Simulation summary

According to r²SCAN, LiGe3SbTe5 [#8] has a mass density of 5.79 g/cm³, a formation energy ΔEcp relative to the most competing phases of 49 meV per atom and a cohesive energy (E_coh) of 2.92 eV/atom.

At the r²SCAN level, Ni15Fe4Si [#123] shows a mass density of 8.73 g/cm³, a formation energy ΔEcp relative to the most competing phases of 9 meV per atom, a cohesive energy (E_coh) of 4.84 eV/atom and a density of states at the Fermi level of 0.62 per eV per atom.

At the r²SCAN level, Al3IrZr2 [#194] shows a mass density of 7.40 g/cm³, a formation energy ΔEcp relative to the most competing phases of 11 meV per atom, a cohesive energy (E_coh) of 5.72 eV/atom and a density of states at the Fermi level of 0.53 per eV per atom.

According to r²SCAN+rVV10, AlGaCdS4 [#82] has a mass density of 3.59 g/cm³, a formation energy ΔEcp relative to the most competing phases of 1 meV per atom and a cohesive energy (E_coh) of 3.91 eV/atom.

At the r²SCAN level, Sr2ZnInSn2 [P63/mmc] shows a mass density of 5.29 g/cm³, a cohesive energy (E_coh) of 2.83 eV/atom and a density of states at the Fermi level of 0.444 per eV per atom.

According to r²SCAN, YSb3S6 [#11] has a mass density of 4.24 g/cm³, a formation energy ΔEcp relative to the most competing phases of 4 meV per atom and a cohesive energy (E_coh) of 3.77 eV/atom.

According to r²SCAN, AgPt2Mg4 [#71] (no spin) has a mass density of 8.43 g/cm³, a cohesive energy (E_coh) of 3.61 eV/atom and a density of states at the Fermi level of 0.283 per eV per atom.

According to r²SCAN, Rh5NiTi2 [#55] has a mass density of 10.25 g/cm³, a formation energy ΔEcp relative to the most competing phases of 3 meV per atom, a cohesive energy (E_coh) of 5.79 eV/atom and a density of states at the Fermi level of 0.69 per eV per atom.

At the r²SCAN level, Ca3Ga5 [Cmcm] shows a mass density of 4.40 g/cm³, a formation energy ΔEcp relative to the most competing phases of -3 meV per atom, a cohesive energy (E_coh) of 3.14 eV/atom and a density of states at the Fermi level of 0.24 per eV per atom.

According to r²SCAN, NbTi2Si [#86] has a mass density of 5.50 g/cm³, a formation energy ΔEcp relative to the most competing phases of -3 meV per atom, a cohesive energy (E_coh) of 5.66 eV/atom and a density of states at the Fermi level of 0.78 per eV per atom.

At the r²SCAN level, Bi6NbO12 [R-3] shows a mass density of 8.78 g/cm³, a formation energy ΔEcp relative to the most competing phases of 47 meV per atom, a cohesive energy (E_coh) of 4.39 eV/atom and a density of states at the Fermi level of 0.50 per eV per atom.

According to r²SCAN, Cr3Nb3N [#227] has a mass density of 7.92 g/cm³, a formation energy ΔEcp relative to the most competing phases of 107 meV per atom, a cohesive energy (E_coh) of 5.28 eV/atom and a density of states at the Fermi level of 0.69 per eV per atom.

At the r²SCAN level, thortveitite-type Ca2As2O7 shows a mass density of 3.59 g/cm³, a formation energy ΔEcp relative to the most competing phases of 9 meV per atom and a cohesive energy (E_coh) of 4.98 eV/atom.

According to r²SCAN, rhombohedral alite (Ca3SiO5) has a mass density of 3.09 g/cm³, a formation energy ΔEcp relative to the most competing phases of 52 meV per atom and a cohesive energy (E_coh) of 6.04 eV/atom. When it is measured, the density is 3.22 g/cm³ (rhombohedral).

At the r²SCAN level, ZnCo8 [#139] shows a mass density of 8.96 g/cm³, a formation energy ΔEcp relative to the most competing phases of 32 meV per atom, a cohesive energy (E_coh) of 4.35 eV/atom and a density of states at the Fermi level of 0.60 per eV per atom.

At the vdW-DF3-opt2 level, AuSeO3 [P-1] shows a mass density of 6.92 g/cm³ and a formation energy ΔEcp relative to the most competing phases of 31 meV per atom.